We ran r2SCAN with spin–orbit coupling on CaScFe₂Si₂C (No. 8) and found that its magnetic anisotropy constant K is 0.039 MJ/m³ and its MCA energy is 0.013 meV per magnetic atom.
We ran r2SCAN with spin–orbit coupling on YCo₁₂ (No. 139) and found that its magnetic anisotropy constant K is 0.15 MJ/m³, its MCA energy is 0.013 meV per magnetic atom, its μ₀H_a is 0.25 T, its magnetic hardness parameter κ is 0.28 and its theoretical limit of the magnetic energy product (BH)_max is 260 kJ/m³.
When FeNi₂Ir₃ (No. 12) is calculated with r2SCAN with spin–orbit coupling, the magnetic anisotropy constant K is 3.74 MJ/m³ and the MCA energy is 0.60 meV per magnetic atom.
When Nb2MoCo (P4/mmm) is calculated with r2SCAN with spin–orbit coupling, the magnetic anisotropy constant K is -0.0050 MJ/m³ and the MCA energy is -0.0020 meV per magnetic atom.
When Fe₄Pt₅Zn (No. 123) is calculated with r2SCAN with spin–orbit coupling, the magnetic anisotropy constant K is 5.30 MJ/m³, the MCA energy is 1.2 meV per magnetic atom, the μ₀H_a is 11 T, the magnetic hardness parameter κ is 2.14 and the theoretical limit of the magnetic energy product (BH)_max is 289 kJ/m³.
We ran r2SCAN with spin–orbit coupling on FeNi9Pt2 (P4/mmm) and found that its magnetic anisotropy constant K is -0.50 MJ/m³ and its MCA energy is -0.043 meV per magnetic atom.
When Fe₂O(CO₃)₂ (No. 15) is calculated with r2SCAN with spin–orbit coupling, the magnetic anisotropy constant K is 0.012 MJ/m³ and the MCA energy is 0.0052 meV per magnetic atom.
When Ni₆RhCu (No. 69) is calculated with r2SCAN with spin–orbit coupling, the magnetic anisotropy constant K is 0.36 MJ/m³, the MCA energy is 0.028 meV per magnetic atom, the μ₀H_a is 1.3 T, the magnetic hardness parameter κ is 0.97 and the theoretical limit of the magnetic energy product (BH)_max is 95 kJ/m³.
We ran r2SCAN with spin–orbit coupling on ScZr3Ti2 (P-62m) and found that its magnetic anisotropy constant K is -0.070 MJ/m³ and its MCA energy is -0.029 meV per magnetic atom.